Simulation summary

According to HSE06 hybrid DFT, C on O's site next to C on O's site in monoclinic HfO2 (P21/c) (charge -1, spin 1/2, on the O site with 4 Hf at a mean 2.20 Å and the O site with 3 Hf at a mean 2.08 Å, about C1 symmetry, nucleus: Hf with 6 O at 2.07 to 2.27 Å and 1 C at 2.35 Å, 3.7 Å from the atom with the most spin) (remark: hardly checked against measurements for such a metal; the orbital term is left out, and may be large; the isotropic part lacks core polarization) has a principal ¹⁷⁷Hf hyperfine value (smallest in size) of 16.0 MHz, a principal ¹⁷⁷Hf hyperfine value (middle in size) of 17.4 MHz and a principal ¹⁷⁷Hf hyperfine value (largest in size) of 29.3 MHz.